DFT results

DFT (PBEsol) run on HgAg2Cl2Br2 (space group C2, monoclinic), shear strain of +2.25% between the [001] and [010] directions finished: lowest zone-center optical phonon frequency (negative if imaginary) = 20.58 cm-1